Simulation summary

Ga<sub>8</sub>N<sub>5</sub>P<sub>3</sub> (P3m1) / PBE+D3(BJ) / density of states within about 0.4 eV of the Fermi level: 0.265 states/eV per atom
TaZrN<sub>2</sub> (P-6) / DFT (PBEsol) / density of states within about 0.4 eV of the Fermi level: 0.413 states/eV per atom
ordered W<sub>0.5</sub>Mo<sub>0.5</sub>N (P6<sub>3</sub>/mmc) / DFT-LDA / density of states within about 0.4 eV of the Fermi level: 0.377 states/eV per atom / energy relative to the P3m1 order with 12% unlike pairs: 34.55 meV/atom
CaZrC<sub>4</sub> (P-1), ordered P-1 structure with 50% unlike-atom pairs / DFT (PBEsol) / density of states within about 0.4 eV of the Fermi level: 0.229 states/eV per atom / energy relative to the C2/m order: 0.005 meV/atom
C14 TiMn<sub>2</sub> / DFT (PBE) / density of states within about 0.4 eV of the Fermi level: 1.271 states/eV per atom
K<sub>2</sub>W<sub>3</sub>O<sub>9</sub> (P-3m1) / DFT (PBEsol) / density of states within about 0.4 eV of the Fermi level: 0.165 states/eV per atom
LuBa<sub>2</sub>Cu<sub>3</sub>O<sub>6</sub> (P4/mmm), +2% isotropic strain within the (110) plane / r2SCAN+D4 / density of states within about 0.4 eV of the Fermi level: 0.385 states/eV per atom / energy relative to the unstrained cell: 7.055 meV/atom / mean in-plane stress, positive in tension: 3.641 GPa
Pt<sub>3</sub>Ni<sub>3</sub>GeSi<sub>5</sub> (Pm) / vdW-DF-cx (remark: doubtful) / density of states within about 0.4 eV of the Fermi level: 0.264 states/eV per atom
Cu<sub>3</sub>Al (P-3m1) / r2SCAN meta-GGA / density of states within about 0.4 eV of the Fermi level: 0.291 states/eV per atom
TaW<sub>3</sub>S<sub>7</sub>Se (P3m1), +3% isotropic strain within the (0001) plane / DFT-LDA / density of states within about 0.4 eV of the Fermi level: 0.184 states/eV per atom
TaVS<sub>5</sub> (Pmm2) / DFT-LDA / density of states within about 0.4 eV of the Fermi level: 0.646 states/eV per atom / spin polarisation near the Fermi level: 7.18 % / largest spin moment on one atom: 0.379 μB
TiHf2NbO8 (Cmm2), +1.5% shear strain between [001] and [100] / vdW-DF2 (remark: doubtful) / density of states within about 0.4 eV of the Fermi level: 0.320 states/eV per atom / spin polarisation near the Fermi level: 56.60 %
Rh<sub>5</sub>B<sub>4</sub> (P6<sub>3</sub>/mmc), -1.2% isotropic strain within the (10-10) plane / DFT (PBEsol) / density of states within about 0.4 eV of the Fermi level: 0.323 states/eV per atom / energy relative to the unstrained cell: 3.094 meV/atom / mean in-plane stress, positive in tension: -3.959 GPa
PtHgIn (P3m1), ordered P3m1 structure with 33% unlike-atom pairs / optB88-vdW / density of states within about 0.4 eV of the Fermi level: 0.403 states/eV per atom / energy relative to the P3m1 order with 67% unlike pairs: -9.158 meV/atom
ordered TiSe<sub>0.75</sub>Te<sub>1.25</sub> (Pm) / PBE+D3(BJ) / density of states within about 0.4 eV of the Fermi level: 0.466 states/eV per atom
IrNiCuAl<sub>3</sub> (Cmcm) / r2SCAN+rVV10 / density of states within about 0.4 eV of the Fermi level: 0.378 states/eV per atom